Calculated properties

## subsurface interstitial N under the Ru(0001) surface, the most weakly bound atom of an adsorbed layer of 5.2 N atoms/nm² (3 per cell), with the others left on the surface, most stable site 2.15 to 4.3 Å deep
rev-vdW-DF2 results
smallest of the three nitrogen vibration frequencies in the rigid-lattice approximation: 439 cm^-1
N local vibrational mode (LVM) frequency, middle of three, host frozen: 523 cm^-1
wavenumber ν̃ of the highest of three localised nitrogen vibrations in a static lattice: 530 cm^-1

## adsorbed N atom on RuAl(100) with Al termination, the most weakly bound atom of an adsorbed layer of 9.8 N atoms/nm² (7 per cell), with the others left on the surface, most stable site
rev-vdW-DF2 results
smallest of the three nitrogen vibration frequencies in the rigid-lattice approximation: 360 cm^-1
N local vibrational mode (LVM) frequency, middle of three, host frozen: 382 cm^-1
wavenumber ν̃ of the highest of three localised nitrogen vibrations in a static lattice: 927 cm^-1

## subsurface interstitial N under the stepped Mo(321) surface, 1.8 N atoms/nm², most stable site up to 2.15 Å deep
rev-vdW-DF2 results
smallest of the three nitrogen vibration frequencies in the rigid-lattice approximation: 398 cm^-1
N local vibrational mode (LVM) frequency, middle of three, host frozen: 435 cm^-1
wavenumber ν̃ of the highest of three localised nitrogen vibrations in a static lattice: 718 cm^-1